| Crystal | Space group | System | Theory | Result |
|---|---|---|---|---|
| cubic TiRuRhSn | #216 | - | PBEsol | mean density of states in a window of roughly ±0.2 eV centred on EF 1.190 states/eV per atom; Fermi-surface average of vF 1.903 10⁵ m/s; Drude ħω_p (rms average over x, y and z) 2.985 eV; directionally averaged resistivity–mean free path product 11.39 10⁻¹⁶ Ω m² |
| RbLiSe | P4/nmm | - | PBEsol | mean atomic volume 26 A^3/atom |
| TiPt4Al | Cmmm | +3% biaxial strain in the (001) plane, other dimensions held | HSE06 | calculated electronic band gap 0.0 eV |
| WCuAl | Imma | on the lattice of TaCuAl | r2SCAN | average nearest-neighbour interatomic distance 2.596 Å; average distance from the W site to its 16 nearest neighbors 2.937 Å |